Ni-Rh-Pt compound NiRh₅Pt₄ (P4/mmm, no. 123) by r²SCAN -> logarithmic volume derivative of the magnetic moment 5.37, bulk modulus −V(∂P/∂V) 255 GPa
TmErO₂Se (P2₁/m, no. 11) by r²SCAN -> electron effective mass m* 0.76 m₀
MgCo5Zn7 (Imm2) by r²SCAN -> resistivity–mean free path product along the worst axis 21.0 ×10⁻¹⁶ Ω m², spin polarization of the current 86 %
C2H4F2O6Pb2S2 (C2/c) by r2SCAN+rVV10 -> effective hole mass parallel to b 1.8 m₀, effective mass of holes in the c direction 2.1 m₀
Co-Ni-Al compound Co₂NiAl₉ (Immm, no. 71) by r²SCAN -> 3d-projected electron count per Co site in the occupied bands 8.1, band center ε_3d − E_F of occupied Co states -2.02 eV, 3d-projected electron count per Ni site in the occupied bands 8.9, band center ε_3d − E_F of occupied Ni states -3.03 eV, 3p-projected electron count per Al site in the occupied bands 2.2, band center ε_3p − E_F of occupied Al states -4.25 eV
Sr-Pd-Zn compound Sr₂PdZn₇ (P4̄m2, no. 115) by r²SCAN -> density of electronic states at ε_F 0.48 per eV per atom
C₄₆H₂₆Cl₆ (P1̄, no. 2) by HSE06 -> theoretical VBM–CBM gap 0.43 eV
strontium rhodium silicide SrRhSi (P4/nmm, no. 129) by r2SCAN+rVV10 -> average Bader charge of Sr 1.21 e, average Bader charge of Rh -1.06 e, average Bader charge of Si -0.15 e
Mg-Ga-Al compound Mg₂Ga₅Al₂ (P1̄, no. 2) by r²SCAN (remark: metallic, and in good metals electrons carry most of the heat) -> K/G 2.47, longitudinal wave velocity 4.42 km/s, speed of sound (transverse waves) 2.27 km/s, Debye sound velocity v_D 2.54 km/s, T_D 285 K, glass limit of κ_lat 0.71 W/m·K
Co-Pd-Cu compound CoPd₆Cu (Fm3̄m, no. 225) by r²SCAN -> density of electronic states at ε_F 1.13 per eV per atom
C₁₂H₁₉BO₄ (P1̄, no. 2) by r2SCAN+rVV10 -> hole mass along the a-axis 2.0 m₀, hole effective mass at 7° from the c axis 26 m₀
rubidium uranium titanium selenide Rb₂U₂TiSe₆ (C2/m, no. 12) by r2SCAN+rVV10 -> cell volume per atom 31.4 A^3/atom